{"compound": "wurtzite AlN(0001) film sandwiched between two V(111) electrodes under short-circuit boundary conditions", "system": "8 cation planes thick, bcc V strained to fit the film, abrupt single-domain model, planes counted from the interface that the polarization points away from", "method": "r2SCAN+rVV10", "remark": "not checked against measurements; an electrode reconstructed", "out-of-plane polar shift between the cation and anion sublattices at cation layer 7 [Å]": 0.59, "out-of-plane polar shift between the cation and anion sublattices at cation layer 8 [Å]": 0.62}
{"compound": "Y-substituted ZnO in the rocksalt structure (cation-site occupancy: 12.5% Y, 6.25% compensating vacancies)", "system": "stress-free, one quasi-random Zn39Y6O48 cell", "method": "LDA", "remark": "the same calculation in r2SCAN+rVV10 missed its lab check", "ΔE relative to wurtzite [meV per formula unit]": 84.7}
{"compound": "bare Si(111), with adatoms and rest atoms (2×2)", "system": "one impact of a neutral 25 eV Ar atom, incident along the normal, on a line that passes 1.28 Å from Si 1.3 Å below the top and 1.35 Å from Si 1.8 Å below the top, slab at 0 K", "method": "RPBE on r2SCAN geometries", "remark": "not checked against measurements; not converged with the k-mesh; one trajectory, not a mean", "total-energy difference, final state (relaxed slab, departed species at rest) minus initial state (undisturbed slab, free projectile) [eV]": 4.44}
{"compound": "alpha-Al₂O₃", "space_group": "R-3c", "system": "Si-Cl pair (SiAl–ClO), charge +1, spin 1/2, about C1 symmetry, nucleus: O with 1 Si at 1.72 Å and 3 Al at 1.89 to 2.15 Å, 1.72 Å from the atom with the most spin", "method": "r2SCAN on HSE06 geometries", "remark": "this charge is never the stable one; the sign means little, as η is near 1", "¹⁷O quadrupolar coupling constant CQ [MHz]": -2.99}
{"compound": "m-ZrO₂", "system": "H-Si pair (Hᵢ–Si_Zr), charge 0, spin 1/2, about C1 symmetry, nucleus: H with 1 O at 1.00 Å, part of the defect, 1.93 Å from the atom with the most spin", "method": "HSE06", "remark": "this charge is never the stable one", "¹H isotropic hyperfine coupling constant [MHz]": -5.45, "axial component b of the ¹H hyperfine tensor (with A∥ = a + 2b) [MHz]": 36.1, "∫(ρ↑ − ρ↓) dV over the atom's Voronoi cell [electrons]": 0.226, "integrated s spin density inside the atomic PAW sphere [electrons]": 0.001, "Np↑ − Np↓ in the atom's PAW sphere [electrons]": 0.021}
{"compound": "clean (100) surface of copper", "system": "F atom (bonded to 2 Cu of the surface; one of 2 alike) of reacted F2 (split into 2 × F (on Cu)), coverage 0.99 per nm²", "method": "RPBE ΔSCF on r2SCAN+rVV10 geometries", "remark": "not checked against measurements; other products may be lower", "F 1s XPS BE shift (ref. F bonded to F in F₂ gas, adsorbate-free surface WF added) [eV]": -9.47}
{"compound": "tetragonal (P4mm) PbTiO₃(001) sandwiched between SrO-terminated SrRuO₃(001) electrodes under short-circuit conditions", "system": "17 cation planes thick, ending in TiO2, cubic perovskite SrRuO3 strained to fit the film, abrupt single-domain model, with Nb in place of all the outermost cations at its top interface, polarized away from the top interface, reached by spontaneous reversal from the opposite polarity, planes counted from the interface that the polarization points away from", "method": "r2SCAN+rVV10", "remark": "not checked against measurements", "out-of-plane polar shift between the cation and anion sublattices at cation layer 13 [Å]": 0.29, "out-of-plane polar shift between the cation and anion sublattices at cation layer 14 [Å]": 0.36, "out-of-plane polar shift between the cation and anion sublattices at cation layer 15 [Å]": 0.27, "out-of-plane polar shift between the cation and anion sublattices at cation layer 16 [Å]": 0.33, "out-of-plane polar shift between the cation and anion sublattices at cation layer 17 [Å]": 0.21}
{"compound": "WC", "space_group": "P-6m2", "system": "vacancy-mediated Os diffusion, on C's site, paired with a vacancy of C, rich limits set by the pure elements or spontaneous vacancies, ignoring other compounds", "method": "RPBE on r2SCAN geometries", "remark": "the same calculation in r2SCAN missed its lab check; an upper bound; diffusion in real samples may be far faster", "activation energy of diffusion with equilibrium vacancies, W-rich [eV]": 4.24, "activation energy of diffusion with equilibrium vacancies, C-rich [eV]": 4.65}
{"compound": "gas-phase protonolysis TS for W(CH₃O)₂Br₃ + CH₃OH → W(CH₃O)₃Br₂ + HBr", "system": "doublet path", "method": "ωB97X-D3(BJ)", "absolute value of the imaginary frequency [cm^-1]": 40, "sum of Hirshfeld atomic charges Σq over the fragment from reactant 1 [e]": 0.06, "sum of atomic spin populations over the first reactant": 0.92}
{"compound": "the gas-phase oxidative addition Ru(dmbd)(CO)2 + HBr → RuH(dmbd)Br(CO)2", "system": "dmbd: 2,3-dimethylbutadiene", "method": "ωB97X-D3(BJ)", "remark": "the path may end in a higher isomer of the product", "distance in the product between the formerly bonded Br and H atoms [Å]": 4.18, "BO_Mayer(Br–H) of the broken bond in the product": 0.04, "length of the newly formed Ru–Br bond in the product [Å]": 2.60, "MBO(Ru–Br) for the new bond in the product": 0.79, "length of the newly formed Ru–H bond in the product [Å]": 1.59, "MBO(Ru–H) for the new bond in the product": 0.83}
{"compound": "reactant complex (RC) for the ligand-exchange reaction NiCl₂ + GeH₄ → NiHCl + GeH₃Cl in the gas phase", "system": "triplet", "method": "ωB97X-D3(BJ)", "ΔS(298 K, 1 bar) relative to separated reactants [J/(mol K)]": -103.1, "Ni–Ge bond length (additional bond between the reactants) [Å]": 2.77, "Mayer bond order (MBO) of the additional Ni–Ge bond linking the reactants": 0.25, "sum of Hirshfeld atomic charges Σq over the fragment from reactant 1 [e]": -0.20, "sum of atomic spin populations over the first reactant": 1.92}
{"compound": "water-induced W–O bond scission in aqueous WO₂(OH)-OWO₂OH (a molecular model of WO₃)", "system": "6 further explicit waters, in pure water, hydrolysis", "method": "PBE0-D3(BJ)/SMD//B3LYP-D4", "remark": "this method missed its lab check; includes the metal's uptake of water; the metal may hold too few waters; forms with a further bridge, which can be much lower, were left out", "ΔG(separated reactants → reactant complex) at 25 °C [kJ mol⁻¹]": -59.2, "Gibbs energy of activation Δ‡G from separated reactants (tungsten–oxygen bond cleavage, T = 25 °C) [kJ mol⁻¹]": -13.6, "ΔG of the product complex vs. separated reactants (25 °C) [kJ mol⁻¹]": -19.3}